Formula; Symmetry; Theory; Remark; Result
Ba4MgSi2N6; Fddd; DFT-HSE06; -; "κ_L along a at 300 K (HSE06, BTE) 5.01 W/m-K; κ_lat along the b axis at 300 K from the phonon Boltzmann equation in HSE06 1.26 W/m-K; κ_L along c at 300 K (HSE06, phonon BTE) 1.80 W/m-K; κ-weighted median phonon MFP (HSE06, BTE, 300 K) 5.9 nm; average isotopically pure lattice thermal conductivity at 300 K (BTE, HSE06) 2.77 W/m-K; four-phonon scattering fraction for heat-carrying phonons at 300 K (BTE, HSE06) 13.4 %"
VSO4; Cmcm; DFT-HSE06; without scattering by spins; "κ_L along a at 300 K (HSE06, BTE) 15.46 W/m-K; κ_lat along the b axis at 300 K from the phonon Boltzmann equation in HSE06 10.99 W/m-K; κ_L along c at 300 K (HSE06, phonon BTE) 11.16 W/m-K; average isotopically pure lattice thermal conductivity at 300 K (BTE, HSE06) 12.59 W/m-K; lattice thermal conductivity along the most conductive direction at 300 K from the Boltzmann transport equation with HSE06 15.46 W/m-K"